{"formula": "Zr2FePtSb2", "sg": "I-42d", "case": "Ru substituting for Fe, 1 in 4", "xc": "DFT-HSE06", "computed maximum gap around the Fermi energy [eV]": 1.470, "computed HOMO-LUMO gap [eV]": 1.470}
{"formula": "Sc-Pd-In compound ScPdIn2", "case": "film with its surfaces parallel to the (001) planes, about 11 Å thick (on the ordered crystal's own axes), with Mg for the outermost In", "xc": "DFT-r2SCAN", "D(E) averaged from about 0.2 eV below to about 0.2 eV above EF [states/eV per atom]": 0.635}
{"formula": "Ga2Se3", "sg": "C2/m", "case": "neutral Se vacancy (site 3 of 3), 30-atom cell", "xc": "r2SCAN+D3(BJ)", "avg. 1NN radial relaxation around the defect (+ outward, − inward) [Å]": -0.066, "maximum atomic displacement in the host lattice [Å]": 0.651}
{"formula": "tribarium tungstate", "sg": "C2/m, monoclinic", "case": "(010)-oriented surface, 6.1 Å film", "xc": "HSE12", "conduction band minimum below the vacuum level [eV]": 1.44}
{"formula": "Ti-Fe compound Ti4Fe", "sg": "I4/m, tetragonal", "xc": "DFT-PBEsol", "stiffness matrix element C33 [GPa]": 240.3, "stiffness matrix element C44 [GPa]": 48.41, "νH": 0.328, "polycrystalline longitudinal elastic wave velocity vl [km/s]": 6.165, "transverse acoustic velocity vT in polycrystalline form [km/s]": 3.119, "Debye temperature from elastic wave velocities [K]": 423.7}
{"formula": "Mg-Sc-Pd compound MgSc3Pd2", "sg": "P4/mmm, tetragonal", "case": "(110)-oriented surface, 11.9 Å film", "xc": "r2SCAN+D3(BJ)-ATM", "surface energy γ [J m⁻²]": 1.41}
{"formula": "Y8GeAs3Te3", "sg": "R-3m", "case": "neutral H interstitial, 30-atom cell", "xc": "DFT-r2SCAN", "D(E) averaged from about 0.4 eV below to about 0.4 eV above EF [states/eV per atom]": 0.391}
{"formula": "yttrium disilicide", "case": "film with its surfaces parallel to the (110) planes, about 8 Å thick, with Sc for the outermost Y", "xc": "DFT-PBEsol", "mean nearest-neighbour (NN) spacing [Å]": 2.529, "height difference Δz between the highest and lowest atoms [Å]": 6.833, "distance from a substituted site to the nearest host atom in the film [Å]": 2.710}
{"formula": "Mg-In-Ga compound Mg14InGa", "sg": "P4/mmm, tetragonal", "case": "point defect V_Mg^0 (site 3 of 5), 64-atom cell", "xc": "DFT-r2SCAN", "remark": "doubtful", "D(E) averaged from about 0.4 eV below to about 0.4 eV above EF [states/eV per atom]": 0.350}
{"formula": "Pb5Se4Te", "sg": "Immm, orthorhombic", "xc": "DFT (LDA)", "remark": "doubtful: it includes the strain energy of another functional's geometry", "E_f [eV atom⁻¹]": -0.48}
{"formula": "La-Rh-Sn compound LaRhSn3", "sg": "I4mm, tetragonal", "case": "point defect V_La^0, 25-atom cell, from the pure elements", "xc": "DFT-HSE06", "remark": "doubtful: it includes the strain energy of another functional's geometry", "defect formation energy [eV]": 3.58}
{"formula": "Sc6HfZrO2 (scandium hafnium zirconium oxide)", "sg": "Cm, monoclinic", "xc": "MACE-MPA-0 (machine-learned potential)", "volume [Å^3/atom]": 19.1}
{"formula": "In2AlAs3", "sg": "P1", "case": "Zn substituting for In (site 1 of 4), 1 in 12", "xc": "r2SCAN+D3(BJ)", "remark": "doubtful: it includes the strain energy of another functional's geometry", "substitutional energy [eV]": 0.72}
{"formula": "SnAl4O7 (tin aluminum oxide)", "sg": "Pmn2_1, orthorhombic", "case": "point defect Se_O (site 4 of 4), 1 in 28", "xc": "HLE17", "computed maximum gap around the Fermi energy [eV]": 4.343, "computed HOMO-LUMO gap [eV]": 4.343}
{"formula": "hexagonal zirconium monoxide", "case": "point defect B_O, 1 in 18", "xc": "DFT-r2SCAN", "D(E) averaged from about 0.4 eV below to about 0.4 eV above EF [states/eV per atom]": 0.194}
{"formula": "Hf-Cu-Zn compound HfCuZn", "sg": "P-62m, hexagonal", "case": "(10-10)-oriented surface, 17.5 Å film", "xc": "r2SCAN+SOC", "remark": "doubtful: it includes the strain energy of another functional's geometry", "surface energy γ [J m⁻²]": 2.36}